Calculated properties

We ran r2SCAN with half a core hole on an O atom (neighbours Zn at 1.95 Å (which has 4 O), Zn at 2.00 Å (4 O), Zn at 2.01 Å (4 O), Zn at 2.02 Å (4 O)) in amorphous Ga-Zn oxide (Ga:Zn = 1:5) (defect-free, quenched sample 3, 1 eV broadening, energy scale calibrated to ZnO's measured peak) (remark: not checked against measurements; a learned potential made the glass) and found that its peak cross-section of the O K-edge absorption (1st of 4 peaks) is 1.11 Mb, its peak cross-section of the O K-edge absorption (2nd of 4 peaks) is 1.12 Mb, its peak cross-section of the O K-edge absorption (3rd of 4 peaks) is 0.59 Mb and its peak cross-section of the O K-edge absorption (4th of 4 peaks) is 0.54 Mb.
We ran LAK with a full core hole on r2SCAN geometries on an O atom (neighbours In at 2.09 Å (which has 5 O), In at 2.14 Å (4 O), In at 2.21 Å (5 O), In at 2.21 Å (6 O)) in low-density amorphous InGaZnO4 (5.53 g/cm³) (defect-free, melt-quenched sample 7, broadened by 1 eV, energy scale aligned to the experimental peak of ZnO) (remark: not checked against measurements; a learned potential made the glass) and found that its peak cross-section of the O K-edge absorption (1st of 3 peaks) is 1.04 Mb, its peak cross-section of the O K-edge absorption (2nd of 3 peaks) is 0.72 Mb and its peak cross-section of the O K-edge absorption (3rd of 3 peaks) is 0.61 Mb.
We ran r2SCAN with half a core hole on an O atom (neighbours Ga at 1.86 Å (which has 4 O), In at 2.08 Å (5 O), In at 2.09 Å (6 O)) in amorphous InGaZnO_x (In/Ga/Zn molar ratio 2/3/1) (defect-free, melt-quenched sample 5, broadened by 1 eV, energy scale aligned to the experimental peak of ZnO) (remark: not checked against measurements; a learned potential made the glass) and found that its peak cross-section of the O K-edge absorption (1st of 3 peaks) is 0.86 Mb, its peak cross-section of the O K-edge absorption (2nd of 3 peaks) is 1.12 Mb and its peak cross-section of the O K-edge absorption (3rd of 3 peaks) is 0.52 Mb.
When an O atom (neighbours Ga at 1.81 Å (which has 4 O), Ga at 1.84 Å (4 O), Ga at 1.90 Å (5 O)) in amorphous Ga-Zn oxide (Ga:Zn = 2:1) (defect-free, quenched sample 1, 1 eV broadening, energy scale calibrated to ZnO's measured peak) is calculated with r2SCAN with a full core hole (remark: not checked against measurements; a learned potential made the glass), the peak cross-section of the O K-edge absorption (1st of 2 peaks) is 1.20 Mb and the peak cross-section of the O K-edge absorption (2nd of 2 peaks) is 1.12 Mb.
We ran LAK with a full core hole on r2SCAN geometries on an O atom (of a hydroxyl; neighbours In at 2.13 Å (which has 6 O), In at 2.16 Å (6 O); H at 0.985 Å; 0.98 Å from the defect) at interstitial H (charge +1; as a hydroxyl; nearest metals In at 2.5 Å, In at 2.6 Å, In at 2.7 Å, In at 2.7 Å and Ga at 3.2 Å) in a-In-Ga-O (cation ratio In:Ga = 2:1) (smeared by 1 eV, energy axis anchored to the peak position measured for ZnO) (remark: not checked against measurements; a learned potential made the glass) and found that its peak cross-section of the O K-edge absorption (the only peak) is 1.09 Mb.
When an O atom (neighbours Zn at 1.86 Å (which has 4 O), In at 2.09 Å (5 O), In at 2.09 Å (6 O)) in amorphous In-Zn oxide (In:Zn = 2:1) (defect-free, quenched sample 6, 1 eV broadening, energy scale calibrated to ZnO's measured peak) is calculated with LAK with a full core hole on r2SCAN geometries (remark: not checked against measurements; a learned potential made the glass), the peak cross-section of the O K-edge absorption (1st of 4 peaks) is 0.93 Mb, the peak cross-section of the O K-edge absorption (2nd of 4 peaks) is 0.53 Mb, the peak cross-section of the O K-edge absorption (3rd of 4 peaks) is 0.57 Mb and the peak cross-section of the O K-edge absorption (4th of 4 peaks) is 0.40 Mb.